Simulation summary

[DFT (r2SCAN)] B1 magnesium oxide: O–Mg interatomic distance (6 closest Mg neighbours) = 2.10 Å, k_stretch(O–Mg) for the 6 nearest Mg atoms = 1.4 eV/Å²